Calculated properties

- diamond-cubic Ge in Fd3̄m, (Sb_Ge + Fᵢ) complex, minimum-energy configuration at every charge state: HSE06 ΔE^f (q = 0, hydrostatic, ΔV/V_0 = -1.5%) 115 meV, ΔE^f (q = 0, hydrostatic, ΔV/V_0 = +1.5%) -109 meV, strain-induced change in formation energy of the defect in charge state 0, most favourable orientation, (001) biaxial strain of -2% 202 meV, strain-induced change in formation energy of the defect in charge state 0, most favourable orientation, (001) biaxial strain of +2% -187 meV, formation energy at -1% strain under [110] uniaxial stress relative to the unstrained crystal, charge state 0, energetically most favourable orientation 47 meV, formation energy at +1% strain under [110] uniaxial stress relative to the unstrained crystal, charge state 0, energetically most favourable orientation -48 meV
- beta-Si₃N₄, (B_Si + Ge_Si) complex, minimum-energy configuration at every charge state: HSE06 (remark: not checked against measurements) hydrostatic strain-induced shift in formation energy for charge state q = -1 at ΔV/V = -1.5%, with E_F at the valence band maximum -77 meV, hydrostatic strain-induced shift in formation energy for charge state q = -1 at ΔV/V = +1.5%, with E_F at the valence band maximum 71 meV, ΔE_form (-2% biaxial strain, (001) plane, q = -1, E_F at VBM) -192 meV, ΔE_form (+2% biaxial strain, (001) plane, q = -1, E_F at VBM) 142 meV, formation energy at -1% strain under [100] uniaxial stress relative to the unstrained crystal, charge state -1, energetically most favourable orientation, Fermi level at the valence band maximum -35 meV, formation energy at +1% strain under [100] uniaxial stress relative to the unstrained crystal, charge state -1, energetically most favourable orientation, Fermi level at the valence band maximum 16 meV